DFT results

[r²SCAN] SrNiZnP2 (P4/nmm), no spin: volume = 18 Å³/atom
[diffusion Monte Carlo on cohesion (with LDA's fixed nodes, against r²SCAN+rVV10)] 3R-ZrCl₂: correction by diffusion Monte Carlo to the cohesive energy = -0.04 eV per atom